pristine MgO(100), Cl atom (bonded to Mg of the surface) of reacted SiMe3Cl (split into C3H9Si (on O) and Cl (on Mg)), coverage 0.71 per nm² by r²SCAN+rVV10 (remark: other products may be lower) → Cl(adsorbate)-Mg(surface) bond distance 2.39 Å, vertical distance above the highest heavy atom of the adsorbate-free surface 2.6 Å